Crystal; Case; Theory; Remark; log₁₀ of the equilibrium fractional surface coverage of the undissociated molecule at 250 °C, reactions excluded
amorphous SiO2 with 4.1 OH per nm²; methylsilane adsorbed, 1.45 nm² cell, gas at 10 Pa; transition-state theory on ωB97M-V//r²SCAN+rVV10; "not checked against measurements; one patch of a glass that a learned potential made; the slab has a lower form"; -6.4
clean Ru(0001) surface; "(cyclopentadienyl)trimethoxohafnium adsorbed on a full inhibitor layer of acetic acid (bound by AcOH → C2H3O2* + ½ H2; 7.6 per nm²), less one molecule per cell,, A = 1.57 nm², P = 10 Pa"; transition-state theory on rev-vdW-DF2//r²SCAN+rVV10; "not checked against measurements; with estimated vibrations"; -9.1
a-Si3N4 with 4.3 NH2/nm² and 4.3 NH/nm²; "Mo(CO)6 adsorbed on a full inhibitor layer of butyltrihydroxysilane (bound by Si(nBu)(OH)3 + NH2* → SiC4H11O3* + NH3; 3.4 per nm²), less one molecule per cell,, A = 1.16 nm², P = 10 Pa"; transition-state theory on ωB97M-V//r²SCAN+rVV10; "not checked against measurements; one patch of a glass that a learned potential made; the reference layer relaxed to a lower form; the slab has a lower form; with estimated vibrations"; -4.9
clean Mo(110) surface; "HfCl4 adsorbed on a full inhibitor layer of butylphosphonic acid (bound by BuPO3H2 → PC4H10O3* + ½ H2; 5.9 per nm²), A = 1.54 nm², P = 10 Pa"; transition-state theory on optB88-vdW//r²SCAN+rVV10; "not checked against measurements; with estimated vibrations"; -8.9
H-terminated Ge(100)-(2×1), one H per surface dimer atom; SiH3Cl adsorbed, A = 1.28 nm², P = 10 Pa; transition-state theory on ωB97M-V//r²SCAN+rVV10; not checked against measurements; -8.4
clean Pt(111) surface; "tricarbonyl(trimethylenemethane)ruthenium adsorbed on a full inhibitor layer of trimethoxy(propyl)silane (bound by Si(nPr)(OMe)3 → SiC6H15O3* + ½ H2; 1.8 per nm²), less one molecule per cell,, A = 1.67 nm², P = 10 Pa"; transition-state theory on rev-vdW-DF2//r²SCAN+rVV10; "not checked against measurements; with estimated vibrations"; 0.0
a-HfO2 with a surface OH coverage of 6.7 per nm²; 1-hexyne adsorbed, A = 1.19 nm², P = 10 Pa; transition-state theory on optB88-vdW//r²SCAN+rVV10; "not checked against measurements; one patch of a glass that a learned potential made"; -3.3
Si(110), with one H on each top Si atom; Si2H6 adsorbed, 1.25 nm² cell, gas at 10 Pa; transition-state theory on rev-vdW-DF2//r²SCAN+rVV10; not checked against measurements; -9.0